Simulation summary

According to transition-state theory on RPBE//r2SCAN+rVV10, the etch step H(g) → H (on its neighbour O), with none of the surface's bonds parted, though O-Si is stretched to 2.3 Å (the first reaction of H• near the Si-O back bond of (*O)2(*S)SiF; S in place of one of the site's O neighbours) on α-cristobalite SiO2(101) with 4.9 single Si-OH groups per nm² (surface unit cell of 1.63 nm²) (remark: r2SCAN+rVV10 missed its lab check on barriers; another bond may react more easily; semilocal DFT tends to lower or remove radicals' barriers) has a log10 r (r in s⁻¹ per free site) from the gas phase at 1 Torr, 25 °C of -21.0, a log10 r (r in s⁻¹ per free site) from the gas phase at 1 Torr, 250 °C of -9.8 and a log10 r (r in s⁻¹ per free site) from the gas phase at 1 Torr, 600 °C of -3.9.